Simulation summary

| Crystal | Symmetry | Functional | Calculated band gap Eg [eV] | experimental value |
|---|---|---|---|---|
| AgCuScY | P4mm | HISS+SOC | 0.0 | - |
| molybdenum monocarbide | P21/m | r2SCAN-L | 0.0 | MoC (NaCl type, Fm-3m): band gap = 0 eV (a metal, no gap) |